According to r²SCAN, a CrMo electrode on amorphous HfO2 (remark: a learned potential made the glass) has a work function of the metal surface exposed by separating the interface of 4.02 eV and a work per unit area to separate the interface without relaxation of 2.74 J/m².
According to r²SCAN, a Ca3Au electrode on amorphous Al2O3 (remark: a learned potential made the glass) has a work function of the metal surface exposed by separating the interface of 2.76 eV.
At the r²SCAN level, a Re electrode on amorphous HfSiO4 (remark: a learned potential made the glass) shows a work function of the metal surface exposed by separating the interface of 4.54 eV and a work per unit area to separate the interface without relaxation of 1.57 J/m².
At the r²SCAN level, CaSi on amorphous HfSiO4 (remark: a learned potential made the glass) shows a work function of the metal surface exposed by separating the interface of 2.70 eV and a work per unit area to separate the interface without relaxation of 2.13 J/m².
According to r²SCAN, a CaPt electrode on amorphous ZrO2 (remark: a learned potential made the glass) has a work function of the metal surface exposed by separating the interface of 2.66 eV and a work per unit area to separate the interface without relaxation of 2.25 J/m².
According to r²SCAN, an In electrode on amorphous Al2O3 (remark: a learned potential made the glass) has a work function of the metal surface exposed by separating the interface of 3.88 eV and a work per unit area to separate the interface without relaxation of 0.400 J/m².
According to r²SCAN, GaTi on amorphous Al2O3 (remark: a learned potential made the glass) has a work function of the metal surface exposed by separating the interface of 3.87 eV and a work per unit area to separate the interface without relaxation of 1.50 J/m².
At the r²SCAN level, a PtSb electrode on amorphous HfO2 (remark: a learned potential made the glass) shows a work function of the metal surface exposed by separating the interface of 4.48 eV and a work per unit area to separate the interface without relaxation of 0.242 J/m².
At the r²SCAN level, a Re3Ti electrode on amorphous ZrO2 (remark: a learned potential made the glass) shows a work function of the metal surface exposed by separating the interface of 3.84 eV and a work per unit area to separate the interface without relaxation of 3.64 J/m².
According to r²SCAN, a Pt3Be electrode on amorphous HfSiO4 (remark: a learned potential made the glass) has a work function of the metal surface exposed by separating the interface of 5.01 eV and a work per unit area to separate the interface without relaxation of 1.25 J/m².
According to r²SCAN, an Ir3In electrode on amorphous Al2O3 (remark: a learned potential made the glass) has a work function of the metal surface exposed by separating the interface of 4.40 eV and a work per unit area to separate the interface without relaxation of 0.878 J/m².
At the r²SCAN level, an Ir3Pt electrode on amorphous Al2O3 (remark: a learned potential made the glass) shows a work function of the metal surface exposed by separating the interface of 5.27 eV and a work per unit area to separate the interface without relaxation of 1.27 J/m².